DFT results

crystal & space group & system & theory & remark & result \\
\hline
SrHfO3 & Pnma & La on Sr's site & r2SCAN with HSE06 band edges & further charges may be stable & number of singly occupied orbitals in the +1 charge state 0.00; number of singly occupied orbitals in the 0 charge state 1 \\
Dy$_2$OS$_2$ & P2$_1$/c & oxygen-on-sulfur antisite defect (O$_{\mathrm{S}}$), 4e site (0.18, 0.63, 0.58) & r2SCAN with HSE06 band edges & - & number of singly occupied orbitals in the +1 charge state 1; number of singly occupied orbitals in the 0 charge state 0.00 \\
Al2(CN2)3 & R-3c & interstitial Al & r2SCAN with HSE06 band edges & - & number of singly occupied orbitals in the +3 charge state 0.00; number of singly occupied orbitals in the +2 charge state 1; number of singly occupied orbitals in the +1 charge state 0.00; number of singly occupied orbitals in the -1 charge state 0.00; number of singly occupied orbitals in the -3 charge state 0.00 \\
alpha-MoO3 & Pnma & interstitial H & r2SCAN+rVV10 with HSE06 band edges & further charges may be stable & number of singly occupied orbitals in the +1 charge state 0.00; number of singly occupied orbitals in the 0 charge state 1 \\